First-principles data

Calculations on the point defect Pt_{Cu} in CuRu3Ta2Ti2 (R3m) (1 in 4) with r²SCAN yield a length of lattice vector a of 4.396 angstrom, a unit-cell parameter c of 21.70 angstrom, a mean distance between the dopant and its 8 nearest neighbours of 2.738 angstrom and a change in cell volume per atom of 0.792 %. With r²SCAN, we obtain for Ga substituting for Ni (next to 3 Co, 3 Cu and 6 Ni) in CoNiCu2 (P3m1) (25% Ga) a length of lattice vector a of 2.521 angstrom, a mean distance between the dopant and its 12 nearest neighbours of 2.553 angstrom and a change in cell volume per atom of 2.612 %. With r²SCAN, we obtain for the point defect Sn_{Sb} (site 6 of 7) in Al3Ga3InSb7 (R3m) (1 in 28) a length of lattice vector a of 4.386 angstrom, a unit-cell parameter c of 75.60 angstrom, a mean distance between the dopant and its 4 nearest neighbours of 2.636 angstrom and a change in cell volume per atom of -0.021 %. With r²SCAN+D3(BJ), we obtain for SnZrHf2Se8 (P3m1) a length of lattice vector a of 3.777 angstrom and a unit-cell parameter c of 24.84 angstrom.